[PBE] HfZr2N3 (space group I4/mmm): lowest Γ-point phonon frequency excluding acoustic modes (imaginary reported as negative) = 139.9 cm^-1
[LDA] Al2AsSb (space group R3m): lowest Γ-point phonon frequency excluding acoustic modes (imaginary reported as negative) = 57.46 cm^-1